Computed values

rhombohedral KNaTc2Cl12 (#166) was studied in PET-MAD-S 1.6 (machine-learned potential) (remark: doubtful: the cell and its end members may not have kept one structure), where its energy of mixing ΔE_mix (reference states: KTcCl6 and NaTcCl6, both in space group R-3m) equals -13.36 meV/atom.